DFT results

According to MACE-MPA-0 (machine-learned potential), cubic LaLu3Al4O12 [Im-3m] (remark: doubtful: the cell and its end members may not have kept one structure) has a mixing energy relative to LaAlO3 and LuAlO3 in the Pm-3m structure of 11.07 meV/atom.